Calculated properties

We ran r2SCAN on a V_O–2H complex near the Al₂O₃/As-terminated GaAs(001) interface (1.8 Å into the amorphous Al2O3 from interface 1, the upper As-terminated (001) face of GaAs against Al2O3) (remark: one site in one model; shallow levels aren't counted) and found that its lowest-energy charge state over the entire GaAs bandgap is 0.00 e.